DFT results

Mg2NiAl3 (P63/mmc, no. 194); DFT-r2SCAN; mean atoms-in-molecules (AIM) basin volume for Mg: 6.3 Å^3; mean atoms-in-molecules (AIM) basin volume for Ni: 29.0 Å^3; mean atoms-in-molecules (AIM) basin volume for Al: 18.5 Å^3
ScMgZr2 (Pmm2, no. 25); DFT-r2SCAN; mean atoms-in-molecules (AIM) basin volume for Sc: 16.3 Å^3; mean atoms-in-molecules (AIM) basin volume for Mg: 12.5 Å^3; mean atoms-in-molecules (AIM) basin volume for Zr: 32.4 Å^3
Cs2Pu2Cl7 (Cmmm, no. 65); r2SCAN+U; mean atoms-in-molecules (AIM) basin volume for Cs: 38.7 Å^3; mean atoms-in-molecules (AIM) basin volume for Pu: 22.6 Å^3; mean atoms-in-molecules (AIM) basin volume for Cl: 33.7 Å^3
tetragonal CaSi2; DFT-r2SCAN; mean atoms-in-molecules (AIM) basin volume for Ca: 13.9 Å^3; mean atoms-in-molecules (AIM) basin volume for Si: 23.8 Å^3
YAuGa3 (I-4m2); DFT-r2SCAN; mean atoms-in-molecules (AIM) basin volume for Y: 16.8 Å^3; mean atoms-in-molecules (AIM) basin volume for Au: 24.3 Å^3; mean atoms-in-molecules (AIM) basin volume for Ga: 17.7 Å^3
K3Er(SO4)3 (Pc, no. 7); DFT-r2SCAN; mean atoms-in-molecules (AIM) basin volume for K: 20.0 Å^3; mean atoms-in-molecules (AIM) basin volume for Er: 12.3 Å^3; mean atoms-in-molecules (AIM) basin volume for S: 3.5 Å^3; mean atoms-in-molecules (AIM) basin volume for O: 16.2 Å^3
Zn2CrV3O8 (R-3); r2SCAN+U; mean atoms-in-molecules (AIM) basin volume for Zn: 10.6 Å^3; mean atoms-in-molecules (AIM) basin volume for Cr: 7.6 Å^3; mean atoms-in-molecules (AIM) basin volume for V: 7.8 Å^3; mean atoms-in-molecules (AIM) basin volume for O: 11.9 Å^3
Sr3InGaSn2 (Imm2, no. 44); DFT-r2SCAN; mean atoms-in-molecules (AIM) basin volume for Sr: 22.6 Å^3; mean atoms-in-molecules (AIM) basin volume for In: 34.6 Å^3; mean atoms-in-molecules (AIM) basin volume for Ga: 29.6 Å^3; mean atoms-in-molecules (AIM) basin volume for Sn: 47.9 Å^3
Mg4Ag (R-3m); DFT-r2SCAN; mean atoms-in-molecules (AIM) basin volume for Mg: 17.8 Å^3; mean atoms-in-molecules (AIM) basin volume for Ag: 33.8 Å^3
RuSbTe (Pmn21, no. 31); DFT-r2SCAN; mean atoms-in-molecules (AIM) basin volume for Ru: 18.3 Å^3; mean atoms-in-molecules (AIM) basin volume for Sb: 23.8 Å^3; mean atoms-in-molecules (AIM) basin volume for Te: 25.7 Å^3
YRh2Au (P4/mmm, no. 123); DFT-r2SCAN; mean atoms-in-molecules (AIM) basin volume for Y: 12.7 Å^3; mean atoms-in-molecules (AIM) basin volume for Rh: 17.9 Å^3; mean atoms-in-molecules (AIM) basin volume for Au: 19.9 Å^3
FeRhPd2 (P4mm, no. 99); DFT-r2SCAN; mean atoms-in-molecules (AIM) basin volume for Fe: 10.1 Å^3; mean atoms-in-molecules (AIM) basin volume for Rh: 15.5 Å^3; mean atoms-in-molecules (AIM) basin volume for Pd: 15.7 Å^3
Pu2Ti2O5Se2 (I4/mmm, no. 139); DFT-r2SCAN; mean atoms-in-molecules (AIM) basin volume for Pu: 17.5 Å^3; mean atoms-in-molecules (AIM) basin volume for Ti: 7.7 Å^3; mean atoms-in-molecules (AIM) basin volume for O: 14.5 Å^3; mean atoms-in-molecules (AIM) basin volume for Se: 25.5 Å^3
Li3Zn2SbO6 (C2/m, no. 12); DFT-r2SCAN; mean atoms-in-molecules (AIM) basin volume for Li: 3.1 Å^3; mean atoms-in-molecules (AIM) basin volume for Zn: 8.6 Å^3; mean atoms-in-molecules (AIM) basin volume for Sb: 8.7 Å^3; mean atoms-in-molecules (AIM) basin volume for O: 13.3 Å^3
GaSn5Te6 (C2/m, no. 12); r2SCAN+rVV10; mean atoms-in-molecules (AIM) basin volume for Ga: 20.6 Å^3; mean atoms-in-molecules (AIM) basin volume for Sn: 25.2 Å^3; mean atoms-in-molecules (AIM) basin volume for Te: 36.6 Å^3
ScHfRhPd (F-43m, no. 216); DFT-r2SCAN; mean atoms-in-molecules (AIM) basin volume for Sc: 10.3 Å^3; mean atoms-in-molecules (AIM) basin volume for Hf: 14.1 Å^3; mean atoms-in-molecules (AIM) basin volume for Rh: 23.6 Å^3; mean atoms-in-molecules (AIM) basin volume for Pd: 21.9 Å^3
Na5SnP3 (P21/c); DFT-r2SCAN; mean atoms-in-molecules (AIM) basin volume for Na: 10.4 Å^3; mean atoms-in-molecules (AIM) basin volume for Sn: 22.5 Å^3; mean atoms-in-molecules (AIM) basin volume for P: 43.2 Å^3
TaVSe4 (C2/m, no. 12); r2SCAN+rVV10; mean atoms-in-molecules (AIM) basin volume for Ta: 13.1 Å^3; mean atoms-in-molecules (AIM) basin volume for V: 10.1 Å^3; mean atoms-in-molecules (AIM) basin volume for Se: 27.0 Å^3
SrCrTeO6 (P-31c); DFT-r2SCAN; mean atoms-in-molecules (AIM) basin volume for Sr: 17.7 Å^3; mean atoms-in-molecules (AIM) basin volume for Cr: 6.8 Å^3; mean atoms-in-molecules (AIM) basin volume for Te: 8.7 Å^3; mean atoms-in-molecules (AIM) basin volume for O: 14.9 Å^3
Sc4Ni5Al (P4/mmm); DFT-r2SCAN; mean atoms-in-molecules (AIM) basin volume for Sc: 10.7 Å^3; mean atoms-in-molecules (AIM) basin volume for Ni: 19.5 Å^3; mean atoms-in-molecules (AIM) basin volume for Al: 8.2 Å^3
Sr2Rh3PtBi4 (P-4m2); r2SCAN+rVV10; mean atoms-in-molecules (AIM) basin volume for Sr: 19.8 Å^3; mean atoms-in-molecules (AIM) basin volume for Rh: 23.5 Å^3; mean atoms-in-molecules (AIM) basin volume for Pt: 26.1 Å^3; mean atoms-in-molecules (AIM) basin volume for Bi: 26.4 Å^3
La3Zn4Ge4 (C2/m, no. 12); DFT-r2SCAN; mean atoms-in-molecules (AIM) basin volume for La: 23.0 Å^3; mean atoms-in-molecules (AIM) basin volume for Zn: 17.4 Å^3; mean atoms-in-molecules (AIM) basin volume for Ge: 24.6 Å^3
Zr2MnRh (P4/mmm, no. 123); DFT-r2SCAN; mean atoms-in-molecules (AIM) basin volume for Zr: 15.0 Å^3; mean atoms-in-molecules (AIM) basin volume for Mn: 18.3 Å^3; mean atoms-in-molecules (AIM) basin volume for Rh: 23.1 Å^3
V4Mn3Fe (Pmmm, no. 47); DFT-r2SCAN; mean atoms-in-molecules (AIM) basin volume for V: 11.6 Å^3; mean atoms-in-molecules (AIM) basin volume for Mn: 14.9 Å^3; mean atoms-in-molecules (AIM) basin volume for Fe: 15.3 Å^3